* aqueous-phase [W(OH)4(H2O)2], triplet state, octahedral geometry: B3LYP-D4/C-PCM with 12 explicit outer waters average W–O(hydroxide) bond length 2.005 angstrom, mean W–O(water) bond distance 2.223 angstrom, average number of H-bonds donated to outer-shell waters 7.3, average number of hydrogen bonds accepted from outer-sphere water molecules 6